- TiGa₂ in I4₁/amd, (001) slab, 12.1 Å film: r²SCAN surface energy 1.37 J m⁻²
- K₄MgCdSn₂ in P-6m2, point defect Sr_K (next to 4 K, 3 Mg and 4 Sn), 1 in 16: r²SCAN unit cell dimension a 5.264 angstrom, length of lattice vector c 11.98 angstrom, avg. dopant–NN distance (11 neighbors) 3.681 angstrom, relative variation of the volume per atom -0.619 %
- RuCo₂Ag in P3m1, point defect V_Ag⁰, 36-atom cell: GGA-PBEsol density of electronic states g(E) within roughly 0.4 eV on either side of the Fermi level 1.058 states/eV per atom, electron spin polarization in an energy window around EF -14.28 %, total magnetization of the cell 25.92 μ_B, maximum local spin moment 1.755 μ_B
- Hf₂Ge in I4/mcm, point defect Ga_Ge, 1 in 8: rev-vdW-DF2 density of electronic states g(E) within roughly 0.4 eV on either side of the Fermi level 0.509 states/eV per atom